* BaPd3Ga2 (space group P6/mmm): r2SCAN energy of formation -0.77 eV per atom
* SrCd₂As₂ (space group P3̄m1, #164): r2SCAN electronic permittivity 11.36, lowest optical vibration 62 cm⁻¹, highest vibration at Γ, with the longitudinal shift 199 cm⁻¹, frequency of Sr in step with its own copies 109 cm⁻¹
* ZrV₂O₆Cl₂ (space group P3̄m1, #164): HSE06 calculated band gap 3.72 eV
* Na₂BaZn (space group P4mm, #99): PBEsol volume 34.0 Å³ per atom